r2SCAN run on tetragonal ordered PbMo0.5W0.5O4 (space group I-4) (remark: doubtful: it includes the strain energy of another functional's geometry) finished: formation energy referenced to the I41/a phases of PbWO4 and PbMoO4 = 0.163 meV/atom